Simulation summary

| formula | system | functional | remark | isotropic ¹⁷O HFCC [MHz] | A_dip(¹⁷O) (A∥ = A_iso + 2A_dip) [MHz] |
|---|---|---|---|---|---|
| monoclinic HfO₂ | lutetium incorporated on the hafnium sublattice next to fluorine incorporated on the oxygen sublattice, charge +1, spin 1/2, on the O site with 3 Hf at a mean 2.08 Å, about C1 symmetry, nucleus: O with 2 Hf at 2.13 to 2.15 Å and 1 Lu at 2.38 Å, with the most spin | r2SCAN on HSE06 geometries | in a test radical the isotropic part was over 25% off the all-electron value | -75.7 | -93.0 |